Computed values

HSE06@PBE run on GeSb2Se2Te2, atomically thin sheet, +2% uniaxial strain in its plane, at right angles to a shortest lattice vector, other dimensions held (remark: doubtful) finished: electron affinity = 4.02 eV
PBEsol run on Sc2In2AlN5 [R3m], +0.8% biaxial strain in the (0001) plane finished: hole mass (harmonic mean over directions) = 0.613 m_e, energy relative to the unstrained cell = 1.912 meV/atom, mean in-plane stress, positive in tension = 3.628 GPa